Computed values

According to r2SCAN meta-GGA, Zn substituting for Cu at the (101)[010] symmetric tilt grain boundary in θ-CuAl2 (substituting for Cu 2.0 Å from the boundary plane, one solute atom per 0.92 nm²) (remark: not checked against measurements; a lower structure of the clean boundary exists) has a segregation energy from a substitutional site in bulk CuAl2 (negative if bound) of 0.04 eV.